r²SCANh run on rutile hafnium oxide finished: calculated band gap = 5.39 eV; vs experimental value: HfO2 (monoclinic, P21/c): band gap = 5.8 eV